Simulation summary

Formula & Space group & Theory & Remark & Mixing enthalpy with respect to Immm RbLiBr2 and Immm CsLiBr2 [meV atom⁻¹] \\
\hline
ordered Cs0.25Rb0.25Li0.5Br & No. 44 & sX-LDA & doubtful: it includes the strain energy of another functional's geometry & 3.021 \\